* Ba3Cu2O6 [I4/mmm]: GGA-PBEsol calculated band gap 0.00 eV
* ordered Sc2Se1.5S1.5 [C2/m]: r²SCAN+D3(BJ) calculated band gap 1.60 eV
* Sc3Te2S2 [C2/m]: HSE calculated band gap 0.00 eV
* CoCuAl2 [Fm-3m], (110) surface, 8.2 Å film: HSE calculated band gap 0.00 eV